First-principles data

Formula & Case & Functional & Remark & Result \\
\hline
ZnO in the rock-salt structure & stress-free, space group Fm-3m, pseudocubic axes a ≤ b ≤ c & DFT (LDA) & the same calculation in r2SCAN+rVV10 missed its lab check & soft-mode frequency along a 248 cm-1; soft-mode frequency along b 248 cm-1; soft-mode frequency along c 248 cm-1; soft-mode share of the ionic permittivity along a 1; soft-mode share of the ionic permittivity along b 1; soft-mode share of the ionic permittivity along c 1 \\
gas-phase ion-pair formation e⁻ + MoCl3(NCMe)2 → MoCl2(NCMe)2⁺ + Cl⁻ + e⁻ & NCMe: acetonitrile & ωB97M-V//ωB97X-D3(BJ) & not checked against measurements & thermochemical threshold energy at 0 K 6.03 eV \\
hexagonal indium nitride & O substituting for N, μ$_{i}$ = μ$_{i}$(pure element) for every species & DFT-HSE06 & an unsure finite-size correction; not checked against measurements & formation energy with Fermi level in mid gap -3.83 eV; most stable charge with Fermi level in mid gap 1 e; formation energy with Fermi level at valence band top (charge +1) -4.17 eV \\
gaseous Mo(CO)4(OH2) & name: aquatetracarbonylmolybdenum & PBE0-D3(BJ)//ωB97X-D3(BJ) & not checked against measurements & vertical ionization energy 7.78 eV; adiabatic ionization energy 7.49 eV; vertical electron affinity 0.88 eV; adiabatic electron affinity 1.22 eV; anion vertical detachment energy 1.64 eV \\